Calculated properties

Ba3CaTe4 in P2/c, neutral Ba self-interstitial, 32-site supercell | GGA-PBEsol | calculated widest band gap in the vicinity of the Fermi level 1.258 eV | calculated HOMO-LUMO energy gap ΔE_HL 0.000 eV
Mg3Zn3S5Se (010) in Cm, 5.9 Å thick film | GGA-PBEsol | ionisation energy 5.91 eV